- Mg3NiAl3Ge2 (P-62m): r2SCAN Ni 3d PDOS per atom integrated over occupied states 9.0, EF-referenced center of mass of the occupied Ni 3d partial DOS -2.25 eV, Al 3p PDOS per atom integrated over occupied states 2.5, EF-referenced center of mass of the occupied Al 3p partial DOS -3.90 eV, Ge 4s PDOS per atom integrated over occupied states 1.5, EF-referenced center of mass of the occupied Ge 4s partial DOS -8.68 eV
- orthorhombic K2SrInCl5 (Cmc21, #36): r2SCAN+rVV10 unsigned quadrupole coupling constant (QCC) of In 97.8 MHz, highest-frequency In NQR line 15.3 MHz
- hexagonal Y6NiAl2 (P-62m, #189): r2SCAN shear modulus 30.7 GPa, modulus of elasticity 78.0 GPa, Poisson's ratio (μ) 0.27, density 4.48 g/cm³, bulk modulus 56.9 GPa, universal elastic anisotropy (AU) 0.24
- monoclinic ZnV3O8 (Cm, #8): r2SCAN+U effective DOS Nv (T = 300 K) 4.8e+20 cm^-3, ΔE to next VB (same spin) 0.56 eV, separation of the valence-band edges of the two spin channels 0.62 eV